Simulation summary

| crystal | space group | case | theory | remark | substitution energy [eV] |
|---|---|---|---|---|---|
| CuH3NCl | I213, no. 199 | substitutional Br impurity at the Cl site (Br_Cl), 1/8 substitution | PBEsol | - | 0.3 |
| MnZnGa2 | P4/mmm, no. 123 | substitutional Cu impurity at the Zn site (Cu_Zn), 1/8 substitution | PBEsol | - | -0.3 |
| Mg2Zn5O7 | Imm2 | Al substituting for Zn (site 1 of 3), 1 in 10 | PBEsol | doubtful | -2.7 |
| KLi2SbSe4 | I-42m, no. 121 | substitutional Br impurity at the Se site (Br_Se), 1/16 substitution | rSCAN | doubtful: it includes the strain energy of another functional's geometry | -0.4 |
| K2HgSiTe4 | I-42m, no. 121 | substitutional Al impurity at the Hg site (Al_Hg), 1/4 substitution | rev-vdW-DF2 | doubtful: it includes the strain energy of another functional's geometry | -0.6 |
| HfMoN | P4/nmm, no. 129 | substitutional O impurity at the N site (O_N), 1/8 substitution | r²SCAN | - | -1.7 |
| V6IrGa | Pm-3, no. 200 | substitutional Li impurity at the Ga site (Li_Ga), 1/4 substitution | r²SCAN+rVV10 | - | 2.7 |
| CsAg2Br3 | Cmcm | S substituting for Br (4-fold site), 1 in 12 | r²SCAN | - | 1.7 |
| 4H-SiC | P63mc | W substituting for Si (site 1 of 2), 1 in 16 | PET-OMat-S (machine-learned potential) | - | 3.8 |
| ZnAl2O4 spinel | - | substitutional Sc impurity at the Al site (Sc_Al), 1/16 substitution | LDA | doubtful: it includes the strain energy of another functional's geometry | -0.6 |
| FeSi | Pm-3m | Ga substituting for Si, 1 in 16 | PBEsol | - | 0.7 |
| LaCoAl6 | P4/mmm, no. 123 | substitutional Ge impurity at the Al site (Ge_Al) (5-fold site), 1/24 substitution | PBEsol | - | -0.8 |
| Hf4NbC2N3 | Cm, no. 8 | substitutional H impurity at the C site (H_C) (site 1 of 2), 1/6 substitution | HSE06 | - | 1.7 |
| Ru6CoCuAl8 | P4/mmm, no. 123 | substitutional Fe impurity at the Co site (Fe_Co), 1/4 substitution | MACE-MPA-0 (machine-learned potential) | - | 0.5 |
| PuSe | Fm-3m, no. 225 | substitutional W impurity at the Pu site (W_Pu), 1/16 substitution | PET-OMat-S (machine-learned potential) | - | 5.9 |
| CaLa2Zn3 | P4/mmm | Li substituting for Zn (next to 4 Ca and 4 La), 1 in 12 | r²SCAN | - | 0.5 |